Formula; Case; Method; Remark; Result
gas-phase reaction CoCp(CO)(NCMe) → CoCp(CO) + MeCN; NCMe: acetonitrile; a collision-limit estimate on PBE0-D3(BJ); "not checked against measurements; a ground state's spin is unsure; at the collision or kT/h limit"; "log10 of an upper bound on the high-pressure rate constant in s⁻¹ at 200 °C 13.0; log10 of an upper bound on the high-pressure rate constant in s⁻¹ at 300 °C 13.1; log10 of an upper bound on the high-pressure rate constant in s⁻¹ at 400 °C 13.1"
polar Pca2₁ HfO₂ containing Ba on 3.12% of cation sites together with compensating O-site vacancies on 1.56% of O sites; (001)-oriented film, ε = +2% (biaxial), one Hf₃₁BaO₆₃ special quasirandom structure, monodomain, x1 along the long cell axis, x3 along P referenced to fluorite; DFT (LDA); not checked against measurements; substrate-clamped piezoelectric constant d33,f in the out-of-plane direction -5.91 pm/V